Calculated properties

InSeS [P2_1/c] by r2SCAN+rVV10 shifted to the HSE06 gap → RI (long-wavelength limit) 2.69, electronic contribution to the dielectric constant 7.24, n at 589 nm 2.99, optical anisotropy Δn in the long-wavelength limit 0.148, birefringence value (Δn) at λ = 589 nm 0.272, direct-transition absorption onset at α = 1 × 10⁴ cm⁻¹ 2.49 eV
Li2NpTiS4 [P2/m] by HSE06 → calculated Eg^dir 0.46 eV
Y2Pt2Si3 (yttrium platinum silicide) [Cmcm] by r²SCAN → ρλ along the worst axis 45.0 ×10⁻¹⁶ Ω m²
epsilon-FeO(OH) [Pmn21] by r2SCAN+U → electron density-of-states effective mass 10 mₑ, CB effective density of states at 300 K 7.9e+20 per cm³, separation between the lowest conduction band and the next one of the same spin 0.30 eV, hole effective mass 1.3 mₑ, mh* (DOS) 1.9 mₑ, effective density of states in the valence band at 300 K 6.7e+19 per cm³
CsCuCrF6 [Imma] by HSE06 → calculated Eg^dir 4.06 eV
La-Ag-Ga compound La2AgGa3 [Fmmm] by r²SCAN → electric field gradient Vzz at Ag 19.3 ×10²¹ V/m², asymmetry parameter η of the Ag EFG tensor 0.03
antimony [I4_1/amd] by r2SCAN+rVV10 → ρλ along the worst axis 7.70 ×10⁻¹⁶ Ω m²
KAgSO4 [P31c] by r²SCAN → electric field gradient Vzz at K -1.96 ×10²¹ V/m², asymmetry parameter η of the K EFG tensor 0.00, K NQCC (absolute value) 2.85 MHz, frequency of the uppermost K NQR line 1.43 MHz, electric field gradient Vzz at Ag 9.39 ×10²¹ V/m², asymmetry parameter η of the Ag EFG tensor 0.00